Simulation summary

With ωB97X-D3(BJ), we obtain for gaseous NH2I (name: iodoamine) a distance from central N to ligand H of 1.016 angstrom, a N–I interatomic distance of 2.048 angstrom, a bond angle ∠(H–N–H) of 106 deg and a θ(H–N–I) of 105 deg.